| Formula | Symmetry | Functional | Bulk modulus [GPa] |
|---|---|---|---|
| GaRbH3 | P-1 | r2SCAN | 10 |
| Hf4Y3N8 | R-3m | r2SCAN | 202 |